Calculated properties

CsKGa2H8 (space group R-3)
functional: DFT-r2SCAN
in-plane electron effective mass m*_ab: 0.64 m0
electron effective mass along c: 0.66 m0

hexagonal La₃MgAlSe₇ (space group P6₃, No. 173)
functional: r2SCAN+rVV10
in-plane electron effective mass m*_ab: 0.95 m0
electron effective mass along c: 1.4 m0

NiCl2·6H2O (space group C2/m)
functional: r2SCAN+U+rVV10
m_n* at 17° to the bc-plane normal: 49 m0

Cs2RuI2F4 (space group C2/m)
functional: r2SCAN+rVV10
electron mass 19° off the ab-plane normal: 4.8 m0
electron effective mass along b: 12 m0
electron effective mass at 19° from the a axis: 25 m0

Co2SiO4 (space group Pnma)
functional: r2SCAN+U
electron effective mass along b: 3.9 m0

triclinic Pb₂CoPoO₆ (space group P1̄, No. 2)
functional: r2SCAN+U
electron effective mass along a direction 6° from [011]: 0.91 m0
electron effective mass along a direction 13° from [110]: 1.5 m0
electron effective mass along a direction 12° from [101]: 2.8 m0

monoclinic YAgSnS₃ (space group C2/m, No. 12)
functional: DFT-r2SCAN
electron effective mass at 5° from the a axis: 0.20 m0
electron effective mass along b: 0.32 m0
electron mass 5° off the ab-plane normal: 0.54 m0

Rb(O2)3 (space group C2/c)
functional: DFT-r2SCAN
m_n* at 8° to the bc-plane normal: 0.95 m0
electron effective mass at 8° from the c axis: 4.1 m0
electron effective mass along b: 9.4 m0

monoclinic BaCe(PO₄)₂ (space group C2/c, No. 15)
functional: DFT-r2SCAN
electron effective mass along c: 34 m0

ReO3Cl (space group P21/c)
functional: r2SCAN+rVV10
electron effective mass at 9° from the a axis: 3.5 m0
electron effective mass along b: 5.9 m0
electron mass 9° off the ab-plane normal: 14 m0

orthorhombic SrLa₂Se₄ (space group Pnma, No. 62)
functional: r2SCAN+rVV10
electron effective mass along b: 0.62 m0
electron effective mass along c: 0.67 m0
conduction-band effective mass along a: 0.79 m0

monoclinic Ba₃Ta₂Se₈ (space group P2, No. 3)
functional: r2SCAN+rVV10
electron effective mass along a direction 10° from [101]: 0.42 m0
electron effective mass along b: 0.47 m0
electron effective mass along a direction 8° from [101̄]: 0.70 m0

tetragonal LiAcNH (space group P4/nmm, No. 129)
functional: DFT-r2SCAN
in-plane electron effective mass m*_ab: 0.31 m0
electron effective mass along c: 0.80 m0

tetragonal Sr₃In₂O₅Br₂ (space group I4/mmm, No. 139)
functional: r2SCAN+rVV10
in-plane electron effective mass m*_ab: 0.28 m0
electron effective mass along c: 0.55 m0

tetragonal Ba₄OF₆ (space group P4₂/nmc, No. 137)
functional: DFT-r2SCAN
in-plane electron effective mass m*_ab: 0.62 m0
electron effective mass along c: 0.56 m0

C5H4O2N2 (space group P21)
functional: r2SCAN+rVV10
electron effective mass along b: 4.5 m0
electron effective mass at 11° from the a axis: 7.0 m0
electron mass 11° off the ab-plane normal: 24 m0

monoclinic Na₂CdPd₂O₆ (space group C2/m, No. 12)
functional: DFT-r2SCAN
electron effective mass along b: 1.7 m0
electron effective mass at 10° from the a axis: 1.9 m0
electron mass 10° off the ab-plane normal: 3.5 m0

monoclinic YMoN₃ (space group P2₁/m, No. 11)
functional: DFT-r2SCAN
electron effective mass along b: 0.43 m0
electron effective mass along a direction 6° from [101̄]: 0.68 m0
electron effective mass along a direction 13° from [101]: 1.4 m0

orthorhombic Ca₅Ga₂As₆ (space group Pbam, No. 55)
functional: DFT-r2SCAN
electron effective mass along c: 0.21 m0
electron effective mass along b: 0.27 m0
conduction-band effective mass along a: 1.4 m0

triclinic Pb(PF₆)Br (space group P1, No. 1)
functional: DFT-r2SCAN
electron effective mass along a direction 3° from [11̄0]: 0.72 m0
electron effective mass along a direction 4° from [110]: 1.1 m0
electron mass 4° off the ab-plane normal: 12 m0

Ac2CoPuO8 (space group P-1)
functional: r2SCAN+U
electron mass 11° off the ab-plane normal: 1.2 m0
conduction-band effective mass 16° off the ac-plane normal: 3.1 m0
electron effective mass at 17° from the a axis: 4.4 m0

triclinic CaNi₂O₄ (space group P1̄, No. 2)
functional: r2SCAN+U
electron effective mass along a direction 3° from [110]: 0.68 m0
electron effective mass along a direction 17° from [11̄1̄]: 2.4 m0
electron effective mass along a direction 33° from [11̄1]: 26 m0

C8H12N12 (space group P21/c)
functional: r2SCAN+rVV10
electron effective mass along b: 5.2 m0
electron effective mass along c: 6.3 m0

CsClO2 (space group Cmcm)
functional: DFT-r2SCAN
conduction-band effective mass along a: 0.57 m0
electron effective mass along b: 1.0 m0
electron effective mass along c: 1.6 m0